{"compound": "rearranged form of amorphous Al2O3 with F", "system": "recoil ejection of Al from the surface, kick along the outward normal to the Al atom, which has 3 Al-O and 1 Al-F bonds to the surface and lies 2.74 Å below the highest atom, 1.11 nm² cell at 0 K, one trajectory after a recoil of 20.64 eV", "method": "r2SCAN molecular dynamics", "remark": "a learned potential made the glass", "atomic-sphere magnetic moment of the Al at t = 4.5 fs [μB]": 0.00, "atomic-sphere magnetic moment of the Al at t = 9.26 fs [μB]": 0.00, "atomic-sphere magnetic moment of the Al at t = 13.56 fs [μB]": 0.17, "atomic-sphere magnetic moment of the Al at t = 19.34 fs [μB]": 0.25, "atomic-sphere magnetic moment of the Al at t = 26.11 fs [μB]": 0.07, "atomic-sphere magnetic moment of the Al at t = 32.48 fs [μB]": 0.00}